Computed values

Crystal	Symmetry	Case	Functional	Result	experimental value
C$_{2}$GeSi$_{4}$	R3m, No. 160	(0001)-plane biaxial strain: +1%	r²SCAN	lattice parameter along the a axis 3.416 Å; c lattice constant 60.66 Å; volumetric mass density 3.397 g/cm³; mean nearest-neighbor separation 1.995 Å; shortest Ge–neighbor distance in the first coordination shell 2.068 Å; maximum distance from Ge to its first-shell neighbors 2.427 Å	-
zinc-blende cadmium telluride	F$\bar{4}$3m, No. 216	-	r²SCAN	lattice parameter along the a axis 6.558 Å; volumetric mass density 5.652 g/cm³; mean nearest-neighbor separation 2.840 Å	a = 6.477 Å (sphalerite, 298 K), density 5.84 g/cm³